Calculated properties

When the reactant complex of the gas-phase ligand exchange Cu(iPr-amd) + AlH(CH3)2 → CuH + Al(iPr-amd)(CH3)2 (singlet; iPr-amd: N,N'-diisopropylacetamidinate) is calculated with ωB97X-D3(BJ), the Al–N separation for the bond created by the reaction is 1.96 Å and the Mayer bond order of the Al–N bond formed in the reaction is 0.65.